DFT results

1. the reaction Ir(C2H4)2(Cp)* → Ir(C2H4)2* + (Cp)* on Ir(111) precovered with 1.2 (Cp) per nm², 1.61 nm² cell: rev-vdW-DF2 (remark: this method missed its lab check on clean surfaces' barriers; DFT didn't follow the whole path) transition-state energy relative to the adsorbed reactant 0.96 eV
2. reaction Rh(acac)(cod)* → Rh(CH3C(O)CHC(CH2)O)(cod)* + H* on Rh(211) precovered with 7.3 CO per nm², 1.78 nm² cell, acac: acetylacetonate, cod: 1,5-cyclooctadiene: rev-vdW-DF2 (remark: this method missed its lab check on clean surfaces' barriers; the barrier may be too high, as the path starts above the reactants' lowest state) transition-state energy relative to the adsorbed reactant 0.75 eV, apparent activation energy relative to the gas-phase reactant -1.28 eV, difference in gas-referenced transition-state energy between the covered and clean surfaces (covered − clean) 1.83 eV